r²SCAN+rVV10 gives the reaction Si-Si + H2O → Si-OH + H-Si of one molecule with one Si-Si bond in SiN:H (Si-rich, amorphous, H content 13 at.%, model Si52N56H16) (at one 2.26 Å bond picked for a low transition state, with the attacked Si bonded to 3 N and 1 Si, and the leaving Si to 3 N and 1 Si at angles of 96°, 109° and 122° to the bond, in the product) (remark: the glass is a bond-switching model) a distance from the attacked Si to the leaving Si of 3.26 Å, a distance from the attacked Si to the molecule's O of 1.64 Å, a distance from the molecule's O to the transferred H of 3.50 Å and a distance from the leaving Si to the transferred H of 1.41 Å.
optB88-vdW//rev-vdW-DF2 gives the reaction SiF2CH3* → SiFCH3* + F* on W(110) (remark: the same calculation in rev-vdW-DF2 missed its lab check) an activation barrier from the adsorbed reactant of 0.56 eV.